Simulation summary

Crystal & Symmetry & System & Functional & Remark & Surface energy [J/m²] \\
\hline
YGe$_{2}$NbO$_{6}$(010) slab & Amm2 & 9.3 Å thick layer & SevenNet-l3i5+D3(BJ) (machine-learned potential) & - & 0.8 \\
ordered PbS$_{0.2}$Te$_{0.8}$(11$\bar{2}$0) slab & R$\bar{3}$m & 4.5 Å thick layer & rSCAN & doubtful: it includes the strain energy of another functional's geometry & 0.2 \\
BaPbCl4 & P4/mmm & (101) surface, 8.2 Å film & PET-OMat-S (machine-learned potential) & - & 0.1 \\
Al$_{4}$RhIr$_{3}$(100) slab & I4/mmm & 6.3 Å thick layer & HSE12 & doubtful: it includes the strain energy of another functional's geometry & 2.3 \\
double perovskite ScSr$_{2}$SbO$_{6}$(010) slab & P2$_{1}$/c & 8.5 Å thick layer & hybrid DFT (HSE06) & - & 1.4 \\
Cu$_{2}$Hf(11$\bar{2}$0) slab & P6/mmm & 10.6 Å thick layer & hybrid DFT (HSE06) & doubtful: it includes the strain energy of another functional's geometry & 2.0 \\
Cu$_{2}$RuY$_{8}$(100) slab & C2/m & 8.1 Å thick layer & DFT (PBEsol) & - & 1.3 \\
AgNiS2 & P63/mmc & (11-20) surface, 8.3 Å film & MACE-MPA-0 (machine-learned potential) & - & 0.4 \\
ZnCo$_{4}$(110) slab & I4/m & 11.8 Å thick layer & HISS & doubtful: it includes the strain energy of another functional's geometry & 1.4 \\
Ni$_{2}$CoIrSc$_{4}$(11$\bar{2}$0) slab & R$\bar{3}$m & 6.6 Å thick layer & r2SCAN+rVV10 & - & 1.9 \\
MoV$_{2}$(110) slab & I4/mmm & 12.8 Å thick layer & DFT-LDA & doubtful: it includes the strain energy of another functional's geometry & 3.0 \\
Zr$_{4}$ScN$_{4}$(001) slab & I4/m & 6.8 Å thick layer & hybrid DFT (HSE06) & doubtful: it includes the strain energy of another functional's geometry & 1.5 \\
ordered Sn$_{0.5}$Ge$_{0.5}$Se$_{0.5}$Te$_{0.5}$(11$\bar{2}$0) slab & R3m & 8.4 Å thick layer & DFT (r2SCAN) & - & 0.2 \\
ordered K$_{2.5}$Li$_{0.5}$Sb(10$\bar{1}$0) slab & R$\bar{3}$m & 5.1 Å thick layer & hybrid DFT (HSE06) & doubtful: it includes the strain energy of another functional's geometry & 0.2 \\
NiMg$_{2}$O$_{3}$(11$\bar{2}$0) slab & P$\bar{3}$m1 & 4.5 Å thick layer & PBEsol+SOC & doubtful: it includes the strain energy of another functional's geometry & 2.1 \\
Al$_{2}$BaTe$_{4}$(101) slab & P4/nbm & 10.5 Å thick layer & DFT (r2SCAN) & - & 0.5 \\
Al$_{2}$MgBa$_{2}$As$_{4}$(010) slab & C2/m & 6.1 Å thick layer & HSE12 & doubtful: it includes the strain energy of another functional's geometry & 0.9 \\
BiOsSe(010) slab & P2$_{1}$/c & 6.4 Å thick layer & DFT (r2SCAN) & - & 0.9 \\
orthorhombic AlAgO$_{2}$(100) slab & - & 5.3 Å thick layer & DFT-LDA & doubtful: it includes the strain energy of another functional's geometry & 1.0 \\
Ga5N2As2Sb & R3m & (11-20) surface, 3.7 Å film & hybrid DFT (HSE06) & doubtful: it includes the strain energy of another functional's geometry & 0.0 \\
Nb2In5 & P4/mbm & (100) surface, 10.0 Å film & OFR2 & doubtful: it includes the strain energy of another functional's geometry & 1.4 \\
GeSiCSn & Pmm2 & (100) surface, 9.0 Å film & DFT (r2SCAN) & - & 0.9 \\
AgInTiS3 & Cmcm & (010) surface, 22.7 Å film & mBEEF & doubtful: it includes the strain energy of another functional's geometry & 0.4 \\
MoW$_{2}$Nb$_{8}$(110) slab & C2/m & 8.5 Å thick layer & DFT (PBEsol) & - & 2.9 \\